First-principles data

1. amorphous SiO2 with 4.1 OH per nm², band of the bend of OH bonded to Si (mixed with the Si-O stretch of OH bonded to Si; the 2nd highest in wavenumber of 3 such; one mode per cell) at the reacting site before the step O-H* + O-Hf(OH)3* → (O)2Hf(OH)2* + H2O (earlier: HfCl4 binds at O-H and loses Cl as HCl, then H2O replaces the grafted group's Cl with OH, releasing HCl (three times)), 1.5 nm² cell: r2SCAN+rVV10 (remark: not checked against measurements; one small patch, and a learned potential made the glass) out-of-plane IR intensity per cell 4.8 km/mol